clean (10-10) surface of wurtzite ZnO, F atom (in F5W; bonded to W, and to Zn of the surface) of the adsorbed product of the step WF6 → WF5* + F*, surface concentration Γ = 0.75 nm⁻²
functional: r2SCAN+rVV10
remark: the product may have lower forms
bond length F-W: 1.95 Å
bond length F-Zn (to the surface): 2.09 Å
height above the adsorbate-free surface's top heavy atom: 1.7 Å